Calculated properties

SeSr6Te5 (C2/m), Cl at the Te position (Cl_Te) (site 1 of 3), site fraction 1/15; AM05; calculated largest eigenvalue gap in the neighborhood of the Fermi level 1.781 eV; calculated occupied-unoccupied gap 0.000 eV
Ga5InSe3Te3, 2D sheet; HISS (remark: doubtful); conduction band minimum below the vacuum level 3.3 eV
AgRhTi4 (P4/mmm), (110) surface plane, 4.2 Å slab; optB88-vdW; workfunction 3.7 eV
Sn3O4 (P21/c), Cu substituting for Sn (6-fold site), 1 in 12; r2SCAN (remark: doubtful: the moment doesn't fit the electron count, so bands are partly filled on this k-mesh); net spin magnetic moment per cell 1.802 μ_B; highest spin magnetic moment among all atomic sites 0.993 μ_B
RuP3 (P-1), (001) surface, 18.1 Å film; SOGGA; workfunction 5.1 eV
H2O3V (C2/c), Ta at the vanadium position (Ta_V), x_Ta = 25%; r2SCAN+D3(BJ); unit cell dimension a 10.77 Å; unit-cell parameter b 3.720 Å; length of lattice vector c 6.186 Å; ⟨d_NN⟩ at the dopant site 1.828 Å; ΔV_atom/V_atom 1.927 %
Ni4Pt (I4/m), (110) surface plane, 8.0 Å slab; HSE06; calculated band-gap energy 0.0 eV
Hf3Nb3TiC7 (Cm), neutral C vacancy (site 2 of 7), 42-atom cell, from the pure elements; SevenNet-l3i5 (machine-learned potential); E_form 0.1 eV
GeMoO2 (R-3m), (11-20) surface plane, 4.2 Å slab; BLYP (remark: doubtful); average DOS within approximately ±0.2 eV of the Fermi level 0.497 states/eV per atom
O8SiTi3 (Immm); PBEsol; formation energy per atom -3.0 eV per atom
Al5AsSb4 (I-4), neutral H at an interstitial site (H_i), supercell size: 40 atoms; PBEsol (remark: doubtful: the moment doesn't fit the electron count, so bands are partly filled on this k-mesh); calculated largest eigenvalue gap in the neighborhood of the Fermi level 0.882 eV; calculated occupied-unoccupied gap 0.000 eV
La2Ir3CoSi4 (P-4m2); r2SCAN+rVV10; average DOS within approximately ±0.4 eV of the Fermi level 0.450 states/eV per atom
CrLaS3 (Pnma), (001) surface plane, 6.5 Å slab; PBEsol; net spin moment 0.6 μB/atom
UCo (I213), Pt substituting for Co, 1 in 16; r2SCAN; unit cell dimension a 6.293 Å; doped-site bond distance d_avg, averaged over the 11 nearest neighbours 2.828 Å; ΔV_atom/V_atom 1.546 %
scheelite-type CsO4Tc, (001) surface plane, 10.4 Å slab; PBEsol; conduction band minimum below the vacuum level 3.7 eV
InNOZn (Pca2_1), (100) surface plane, 8.8 Å slab; HISS; calculated minimum direct band gap 2.252 eV